Computed values

crystal	space group	case	theory	remark	ΔHf [eV atom⁻¹]
Y3Au2Al3	P-62m	-	revTPSS	-	-0.59
Ag3Cu2	P4/nmm	-	hybrid DFT (HSE06)	doubtful: it includes the strain energy of another functional's geometry	0.04
CaAg2SnS4	I-42m	-	DFT-PBEsol	-	-0.70
In2GaTe3	I4/mmm	-	DFT (r2SCAN)	-	-0.32
La3MnGa3Ge2	P-62m	-	WC	not the ground state; doubtful: it includes the strain energy of another functional's geometry	-0.61
ScTe4	P4/mcc	-	DFT-PBEsol	-	-0.59
Mg6SeSTe4	Cm	-	DFT (r2SCAN)	-	-1.20
LaYMo2N6	Pm	-	PET-OMAD-S (machine-learned potential)	-	-0.92
Y2GeCl2	P-3m1	sheet, 1 ML	MACE-MPA-0 (machine-learned potential)	doubtful: it includes the strain energy of another functional's geometry	-1.74
La2Ni4Sb2CN	C2/m	-	MACE-MPA-0 (machine-learned potential)	-	-0.51
ordered Ta0.5Nb0.5Te4	P422	-	DFT-PBEsol	-	-0.31
Mg2Ag3PdZn2	Fmmm	-	DFT-PBEsol	-	-0.27